Q: What does DFT (PBEsol) give for HfTa2Nb2C5 (Cm, monoclinic)?
A: The density of states within about 0.2 eV of the Fermi level is 0.309 states/eV per atom.

Q: What does DFT (PBEsol) give for a (100) slab of VIr3 (I4/mmm, tetragonal) (d_slab = 9.5 Å)?
A: The density of states within about 0.2 eV of the Fermi level is 1.048 states/eV per atom.

Q: What does DFT (PBEsol) give for a film, in (100) orientation, of ThCo2As2 (slab thickness of about 8 Å, indexed in the ordered cell, Co atoms nearest the surface replaced with Ni)?
A: The density of states within about 0.2 eV of the Fermi level is 0.679 states/eV per atom, the spin polarisation near the Fermi level is 7.97 % and the largest spin moment on one atom is 0.319 μB.

Q: What does r2SCAN meta-GGA give for a film, in (10-10) orientation, of TaN (roughly 8 Å in thickness, outermost Ta sites occupied by Zr)?
A: The density of states within about 0.2 eV of the Fermi level is 0.376 states/eV per atom.

Q: What does revPBE give for Fe2CoNi (P4/mmm, tetragonal)?
A: The density of states within about 0.2 eV of the Fermi level is 1.177 states/eV per atom, the spin polarisation near the Fermi level is -73.63 % and the largest spin moment on one atom is 2.863 μB.

Task: estimate the r2SCAN meta-GGA result for a (10-10) slab of ZrVN2 (R-3m, rhombohedral) (d_slab = 5.4 Å).
Answer: density of states within about 0.2 eV of the Fermi level 0.402 states/eV per atom

Q: What does r2SCAN meta-GGA give for NbVC (P3m1)?
A: The density of states within about 0.2 eV of the Fermi level is 0.404 states/eV per atom and the mean Fermi velocity is 2.697 10⁵ m/s.

Task: estimate the DFT-LDA result for Sb2Te3 (Immm, orthorhombic).
Answer: density of states within about 0.2 eV of the Fermi level 0.618 states/eV per atom

Task: estimate the r2SCAN meta-GGA result for a (110) slab of Hf2Pd (I4/mmm, tetragonal) (d_slab = 6.9 Å).
Answer: density of states within about 0.2 eV of the Fermi level 0.978 states/eV per atom

Task: estimate the DFT-LDA result for CoFe (Cmmm, orthorhombic).
Answer: density of states within about 0.2 eV of the Fermi level 0.855 states/eV per atom, mean Fermi velocity 3.738 10⁵ m/s, spin polarisation near the Fermi level -65.22 % and largest spin moment on one atom 2.665 μB
Measurements on CoFe (Pm-3m) find an ordered moment of 2.9 μB (for Fe, ordered alloy, neutron diffraction and magnetometer).

Q: What does revPBE give for a film, in (111) orientation, of In (roughly 9 Å in thickness, outermost In sites occupied by Ag)?
A: The density of states within about 0.2 eV of the Fermi level is 0.356 states/eV per atom.

Task: estimate the DFT (PBEsol) result for a sheet of WReS4 (Cm) (2 layers).
Answer: density of states within about 0.2 eV of the Fermi level 0.444 states/eV per atom

Task: estimate the DFT (PBEsol) result for FeCo5 (P-6m2).
Answer: density of states within about 0.2 eV of the Fermi level 1.005 states/eV per atom and largest spin moment on one atom 2.142 μB

Q: What does DFT (PBEsol) give for NiZnSn2 (P-3m1, trigonal)?
A: The density of states within about 0.2 eV of the Fermi level is 0.385 states/eV per atom, the mean Fermi velocity is 8.938 10⁵ m/s, the shear modulus (Hill average) is 39.74 GPa, the Young's modulus (Hill average) is 103.5 GPa, the elastic constant C11 is 137.1 GPa and the elastic constant C12 is 71.36 GPa.

Q: What does DFT (PBE) give for a (010) slab of WGeSi (Fmm2, orthorhombic) (d_slab = 7.0 Å)?
A: The density of states within about 0.2 eV of the Fermi level is 0.643 states/eV per atom.

Task: estimate the r2SCAN meta-GGA result for a (110) slab of Fe3Sn (Fm-3m, cubic) (d_slab = 4.2 Å).
Answer: density of states within about 0.2 eV of the Fermi level 0.759 states/eV per atom, spin polarisation near the Fermi level -28.46 % and largest spin moment on one atom 2.858 μB